Computed values

compound, functional, shortest bond from adsorbate C to surface Cu [Å], C-F bond length within the adsorbate [Å]
CF/Cu(111) adsorption system, rev-vdW-DF2, 1.92, 1.33